LAK on r²SCAN geometries gives an O atom (bonded to 3 In and 1 Zn; 2.90 Å from the defect) at an O vacancy (charge 0; the missing O was bonded to 2 In and 1 Ga; nearest metals In at 1.5 Å, Ga at 1.9 Å, Zn at 3.0 Å, In at 3.1 Å and Ga at 3.4 Å) in InGaZnO₄ (amorphous, low density, 4.75 g/cm³) (remark: such values missed their lab check; a learned potential made the glass; includes a lasting rearrangement of the glass; the sign means little, as η is near 1) a ¹⁷O C_Q of 2.25 MHz.